First-principles data

RbAcHf$_2$O$_6$ (Pmn2$_1$) was studied in PBEsol, where its density equals 9.04 g/cm³.